DFT (PBE) gives Y₃MnTe₆ (R3, No. 146) an enthalpy of formation of -1.0 eV per atom.
r2SCAN+U predicts that FeOF (P2₁/c, No. 14) has an enthalpy of formation of -2.1 eV per atom.
r2SCAN meta-GGA gives FeRuAl₂ (I4/mmm, No. 139) an enthalpy of formation of -0.5 eV per atom.
r2SCAN meta-GGA predicts that LuCo₂Al (Fm-3m, No. 225) has an enthalpy of formation of -0.3 eV per atom.
r2SCAN+rVV10 gives LuWN3 (C2/c) an enthalpy of formation of -1.2 eV per atom.
r2SCAN+rVV10 gives CsPaTe3 (P63/mmc) an enthalpy of formation of -1.1 eV per atom.
r2SCAN meta-GGA gives K₂Co₃S₄ (Ibam, No. 72) an enthalpy of formation of -0.8 eV per atom.
r2SCAN+rVV10 predicts that Ge₃Sb₂O₉ (P6₃/m, No. 176) has an enthalpy of formation of -1.7 eV per atom.
r2SCAN+D4 predicts that Ge2O3Br2 (R-3) has an enthalpy of formation of -1.3 eV per atom.
r2SCAN+rVV10 gives GaTeI (P3m1, No. 156) an enthalpy of formation of -0.5 eV per atom.
r2SCAN meta-GGA predicts that RuVO4 (Cmmm) has an enthalpy of formation of -1.9 eV per atom.
r2SCAN+rVV10 gives YbIn₂Se₄ (Cccm, No. 66) an enthalpy of formation of -1.1 eV per atom.